Calculated properties

Compound  Space group  Case  Theory  Directional harmonic mean hole mass ⟨1/mh*⟩⁻¹ [m_0]  Total energy per atom referenced to zero strain [meV per atom]  Mean in-plane stress (negative in compression) [GPa]
HgZn5Te6  Cm, No. 8  (100) in-plane biaxial strain of -3%  r2SCAN  0.226  17.80  -3.276